Computed values

Calculations on C13H24OS2 (P21) with r2SCAN+rVV10 yield an average Bader volume of C of 8.2 Å³, an average Bader volume of H of 6.6 Å³, an average Bader volume of O of 17.7 Å³ and an average Bader volume of S of 20.3 Å³.